Compound  Space group  Case  Theory  Remark  Formation energy from the elements [eV per atom]  observed
delta-tungsten mononitride  No. 187  -  PBEsol  doubtful: it includes the strain energy of another functional's geometry  -0.3  formation enthalpy = -24.5 kJ/mol (δ, WC-type, 298 K)
RuZrCa2O6  No. 87  -  SevenNet-0 (machine-learned potential)  -  -2.5  -
NbTaAsP  No. 44  -  PBE  -  -0.8  -
TaBaSbO6  No. 149  -  PBEsol  -  -2.5  -
BaSrZr2O6  Pmn21  -  WC  doubtful: it includes the strain energy of another functional's geometry  -3.4  -
Rh2CdPb3  Fmm2  -  MACE-MPA-0 (machine-learned potential)  -  -0.1  -
SnPbSeS2  -  sheet  rev-vdW-DF2  -  -0.4  -
Co2Ir  No. 164  -  MACE-MPA-0 (machine-learned potential)  -  0.1  -
3R-niobium disulfide  -  sheet, 1L  MACE-MPA-0 (machine-learned potential)  doubtful: it includes the strain energy of another functional's geometry  -1.0  -
Ca2CrMoO8  I-4m2  -  TPSS  doubtful  -2.4  -
NbTaY6O14  No. 12  -  PBEsol  -  -3.5  -
Ni2GeSi  No. 11  -  PBE  doubtful: it includes the strain energy of another functional's geometry  -0.4  -